crystal; system; functional; remark; Si 2p3/2 core ionization energy (relative to the vacuum level of the surface with no adsorbate, calibrated using one experimental peak) [eV]; Si 2p3/2 BE shift from the substrate signal [eV]
Si(100)-p(2×2) (clean, buckled dimers); "surface Si atom (bonded to 3 Si, and to C of the adsorbate; 0.4 Å below the adsorbate-free surface's top heavy atom; one of 2 alike) beside the adsorbed product of the step MgCp2 → Mg(C5H5)* + C5H5*, coverage 0.85 × 10¹⁴ cm⁻²"; HSE06 ΔSCF on r2SCAN+rVV10 geometries; "its lab check passed, but had no case like this; the product may have lower forms"; 104.98; 0.69